DFT results

the Ag-Mo compound AgMo₃ in R3̄m was studied in GGA-PBE, where its DOS near EF (about ±0.4 eV) equals 1.169 states/eV per atom and its largest normal-mode wavenumber at the simulation cell's Brillouin-zone center equals 204.5 cm⁻¹. the Ta-W compound TaW in R3̄m was studied in DFT-LDA, where its DOS near EF (about ±0.4 eV) equals 0.716 states/eV per atom. Within PBE+D3(BJ), SnReS₃Se in P3m1 ((0001)-plane biaxial strain: +1.5%) is found to have a DOS near EF (about ±0.4 eV) of 0.392 states/eV per atom, an elastic strain energy of 5.598 meV/atom and an average of the two in-plane principal stresses (tension taken as positive) of 2.942 GPa. Within GGA-PBEsol, ScZnSi in P-6m2 is found to have a DOS near EF (about ±0.4 eV) of 0.405 states/eV per atom. In₃Au₅O₄ (indium gold oxide) in C2/m was studied in LAK (remark: doubtful: the average over energy may be far from the value at the Fermi level itself, and can even change the other way), where its DOS near EF (about ±0.4 eV) equals 0.128 states/eV per atom. CaNaO₂ (calcium sodium oxide) in P4/mmm was studied in PBE+D4 (remark: doubtful), where its DOS near EF (about ±0.4 eV) equals 1.069 states/eV per atom and its largest normal-mode wavenumber at the simulation cell's Brillouin-zone center equals 458.4 cm⁻¹. Zr5Ge3 in P63/mcm (+1% uniaxial strain along [0001]) was studied in GGA-PBEsol, where its DOS near EF (about ±0.4 eV) equals 0.526 states/eV per atom and its σ (uniaxial, tension positive) equals 2.283 GPa. Within GGA-PBEsol, the Pt-Cu-Al compound PtCu₅Al₆ in Pmmm is found to have a DOS near EF (about ±0.4 eV) of 0.232 states/eV per atom.